DFT results

With DFT (PBE), we obtain for Al6P2Sb3As (space group Cm) a ΔE_mix vs. Cm Al3PAs2 and Cm Al3PSb2 of 9.116 meV/atom.